Simulation summary

compound & space group & system & functional & remark & result \\
\hline
tetragonal AgCd2CCl & P4/mmm & +2.25% [100]/[001] shear strain & DFT (r2SCAN) & - & computed minimum direct band gap 1.028 eV \\
tetragonal ZrGe3O8 & P-4m2 & - & DFT (PBEsol) & - & hole effective mass (harmonic mean over directions) 2.946 m_0 \\
Pb3SnTi2O9 & Cm & +1% uniaxial strain along [010] & DFT (LDA) & doubtful: the cell may not be fully relaxed & hole effective mass (harmonic mean over directions) 0.594 m_0; energy relative to the unstrained structure 0.873 meV atom⁻¹; uniaxial stress σ (positive in tension) 2.280 GPa \\
monoclinic In2GaAlO6 & Cm & - & DFT (r2SCAN) & - & E_f -2.13 eV/atom \\